DFT results

RPBE run on Co3O4 [Fd-3m, No. 227] (remark: the highest polar mode's) finished: νTO(Γ) = 566 cm-1
r²SCAN+D3 run on B1 RbF finished: νTO(Γ) = 165 cm-1; vs experiment: zone-centre TO phonon 154 cm⁻¹ (table mostly at 300 K)
revPBE+D3 run on MgO [Fm-3m, No. 225] finished: νTO(Γ) = 409 cm-1; vs experiment: zone-centre TO phonon 394 cm⁻¹ (298 K, infrared absorption)
BLYP run on ZrS3 [P2_1/m, No. 11] (remark: it relaxed far from the starting structure; the highest polar mode's) finished: νTO(Γ) = 499 cm-1
revPBE run on sphalerite ZnSe finished: νTO(Γ) = 187 cm-1; vs experiment: zone-centre TO phonon 206 cm⁻¹ (cubic)
B3LYP run on rock-salt SrO finished: νTO(Γ) = 201 cm-1; vs experiment: zone-centre TO phonon 227 cm⁻¹
rVV10 run on NaCl-type SnTe (remark: negative for an imaginary frequency, so the structure is unstable in this method) finished: νTO(Γ) = -53.3 cm-1; vs experiment: zone-centre TO phonon 3.2 meV (rock salt, 4 K)
B3LYP run on BiTeI [P3m1, No. 156] (remark: it relaxed far from the starting structure; the highest polar mode's) finished: νTO(Γ) = 145 cm-1
revTPSS run on cubic ZnTe finished: νTO(Γ) = 173 cm-1; vs experiment: zone-centre TO phonon 177 cm⁻¹ (sphalerite)
revPBE run on cubic BaZrO3 [Pm-3m, No. 221] (remark: the highest polar mode's) finished: νTO(Γ) = 453 cm-1
vdW-DF-cx run on rock-salt NaCl [Fm-3m, No. 225] finished: νTO(Γ) = 170 cm-1; vs experiment: zone-centre TO phonon 162 cm⁻¹ (NaCl type)
PET-OMAD, harmonic, on a structure that the potential relaxed and DFT didn't run on rock-salt TiN [Fm-3m, No. 225] finished: νTO(Γ) = 534 cm-1